Computed values

AmBa2K3O6 [#12] was studied in r²SCAN, where its absolute value of the spin moment μS at the Am site (SOC included) equals 3.86 Bohr magnetons and its total spin magnetic moment with spin-orbit coupling equals 3.86 μB per formula unit.

Within r²SCAN, BiIn3Mg4 [#51] is found to have a wavelength of the dip in reflectivity of 600 nm and a dip reflectivity R_dip of 76 %.

Mn5Nb4Ta [#123] was studied in r²SCAN, where its closest Nb–Mn contact distance equals 2.64 Å and its closest Ta–Mn contact distance equals 2.64 Å.

Within r²SCAN+rVV10, aluminum monotelluride (AlTe) [#160] is found to have a conduction-band density-of-states effective mass of 1.2 m₀, a 300 K effective density of conduction-band states NC of 3.2e+19 cm^-3, an energy separation to the next conduction band of 0.61 eV, a mh of 0.41 m₀, a valence-band density-of-states effective mass of 0.72 m₀ and an effective density of states in the valence band at 300 K of 1.5e+19 cm^-3.

Within r²SCAN, Ag14AuTe [#38] is found to have a partial DOS of Ag 4d states at EF per eV and Ag atom of 0.038, a partial DOS of Au 5d states at EF per eV and Au atom of 0.073, a partial DOS of Te 5s states at EF per eV and Te atom of 0.031 and a partial DOS of Te 5p states at EF per eV and Te atom of 0.44.

FSeTl2 [#129] was studied in HSE06, where its theoretical band gap including spin-orbit coupling equals 0.00 eV.

Within r²SCAN, Ag3Au4Al2 [C2/m] is found to have a (ρλ)_max (worst transport axis) of 17.3 ×10⁻¹⁶ Ω m².

Ni2InAl [P4/mmm] was studied in r²SCAN, where its partial DOS of Ni 3d states at EF per eV and Ni atom equals 0.50, its partial DOS of In 5s states at EF per eV and In atom equals 0.045, its partial DOS of In 5p states at EF per eV and In atom equals 0.28 and its partial DOS of Al 3p states at EF per eV and Al atom equals 0.24.

Within HSE06, AgS3Ta [#11] is found to have a theoretical direct gap Eg^dir of 0.71 eV, a theoretical band gap including spin-orbit coupling of 0.73 eV and a theoretical SOC-corrected minimum direct gap of 0.73 eV.

AlCu2LaSn [#129] was studied in r²SCAN, where its closest Cu–Al contact distance equals 2.51 Å, its closest Cu–Sn contact distance equals 2.59 Å and its closest La–Sn contact distance equals 3.32 Å.

Ba2CaN6Tc2 [#12] was studied in r²SCAN, where its formation energy equals -0.76 eV per atom.

LaVFe11 [Imm2] was studied in r²SCAN, where its modulus of the vanadium nuclear quadrupole coupling e²Qq/h equals 3.05 MHz and its frequency of the uppermost V NQR line equals 0.625 MHz.

Within r²SCAN, Ag2AsO4 [Fddd] is found to have a Js of 0.12 T and a spin polarization of the density of states at the Fermi level of -99 %.

barium monoxide (BaO) [#223] was studied in r²SCAN+rVV10, where its G equals 6.0 GPa, its modulus of elasticity equals 17.2 GPa, its Poisson ratio equals 0.44, its mass density equals 3.96 g/cm^3, its B equals 45.0 GPa and its universal anisotropy index A^U equals 3.5. Measurements on BaO (Fm-3m) find a shear modulus of 36.7 GPa and a bulk modulus of 68.5 GPa. Measurements on BaO (cubic, Fm-3m) find a density of 5.992 g/cm³ (single crystal, 298 K). Measurements on BaO (rock salt, Fm-3m) find a Poisson's ratio of 0.282 (280 K, adiabatic, Hill average of single-crystal constants, ultrasonic pulse).

Within r²SCAN+rVV10, Bi2NaRb2Zn [#72] is found to have a formation energy of -0.38 eV per atom.

Within r²SCAN, K2O12PuW3 [#166] is found to have a theoretical energy band gap of 0.96 eV.